{"formula": "Sr6PtAu2", "sg": "Pnnm", "xc": "r2SCAN meta-GGA", "mean Bader basin volume (Sr) [Å³]": 31.9, "mean Bader basin volume (Pt) [Å³]": 55.5, "mean Bader basin volume (Au) [Å³]": 59.8}
{"formula": "TaNpCsO₆", "sg": "No. 74", "xc": "HSE06 hybrid DFT", "calculated band gap [eV]": 3.4}
{"formula": "Na2SrHgF8", "sg": "P2/m", "xc": "HSE06 hybrid DFT", "sizes of the largest moments within atomic spheres (Hg) [μB]": 0.54, "sizes of the largest moments within atomic spheres (F) [μB]": 0.25}
{"formula": "GaCoV₄C₂", "sg": "No. 187", "xc": "r2SCAN meta-GGA", "largest spin moment within a sphere [μB]": 1.58}